First-principles data

Formula & System & Theory & Remark & Thermodynamic threshold (T = 0 K) [eV] \\
\hline
gas-phase dissociative ionization e⁻ + AsCl2(OiPr) → AsCl(OiPr) + Cl⁺ + 2 e⁻ & - & r²SCAN-D4//ωB97X-D3(BJ) & not checked against measurements & 16.44 \\
gas-phase DEA channel RhCl(CO)3 + e⁻ → RhCl(CO)2⁻ + CO & - & CCSD(T)//ωB97X-D3(BJ) & not checked against measurements & -0.97 \\
the gas-phase ion-pair formation e⁻ + ScPhCl2 → ScPhCl⁺ + Cl⁻ + e⁻ & - & B2GP-PLYP-D3(BJ)//ωB97X-D3(BJ) & not checked against measurements & 7.90 \\
gas-phase dissociative ionization e⁻ + Ni(OH)(iPr-amd) → Ni(iPr-amd)⁺ + OH + 2 e⁻ & iPr-amd: N,N'-diisopropylacetamidinato & r²SCAN-D4//ωB97X-D3(BJ) & not checked against measurements & 10.03 \\
the gas-phase dissociative ionization e⁻ + Sb(SiMe3)Cl2 → Sb(SiMe3)Cl + Cl⁺ + 2 e⁻ & - & PBE0-D3(BJ)//ωB97X-D3(BJ) & not checked against measurements & 16.33 \\
gas-phase ion-pair formation e⁻ + Zr(NMe2)3(OSiH3) → Zr(NMe2)3⁺ + SiH3O⁻ + e⁻ & - & ωB97M-V//ωB97X-D3(BJ) & not checked against measurements & 7.87 \\
the gas-phase dissociative ionization e⁻ + LaCp2(SH) → LaCp2⁺ + SH + 2 e⁻ & - & r²SCAN-D4//ωB97X-D3(BJ) & not checked against measurements & 8.63 \\
HfCl2(O2CH) + Cl⁺ + 2e⁻ channel in the electron ionization of gas-phase HfCl3(O2CH) & - & CCSD(T)//ωB97X-D3(BJ) & not checked against measurements & 18.09 \\
gas-phase ion-pair formation e⁻ + TiCl(NMe2) → TiCl⁻ + NMe2⁺ (rearranged) + e⁻ & - & ωB97M-V//ωB97X-D3(BJ) & not checked against measurements & 8.09 \\
gas-phase dissociative electron attachment e⁻ + InBr3(NCMe) → InBr2(NCMe) + Br⁻ & NCMe: acetonitrile & CCSD(T)//ωB97X-D3(BJ) & not checked against measurements & 0.18 \\
the gas-phase dissociative ionization e⁻ + As(NMe2)2 → As(NMe2) + NMe2⁺ (rearranged) + 2 e⁻ & - & r²SCAN-D4//ωB97X-D3(BJ) & not checked against measurements; a ground state's spin is unsure & 8.16 \\
gas-phase dissociative electron attachment e⁻ + WO2H(OiPr) → WO2H + OiPr⁻ & - & CCSD(T)//ωB97X-D3(BJ) & not checked against measurements; some of this molecule's thresholds have a large triples correction & 3.38 \\